Calculated properties

r²SCAN predicts that a Ga atom (neighbours O at 1.88, 1.92, 1.94, 1.95 and 1.96 Å; nearest metal Zn at 2.80 Å) in underdense amorphous InGaZnO4 of density 5.24 g/cm³ (defect-free, quenched sample 2) (remark: not checked against measurements; a learned potential made the glass) has an initial-state Ga 1s core-level shift (CLS) from the mean Ga binding energy in the defect-free film of -0.57 eV.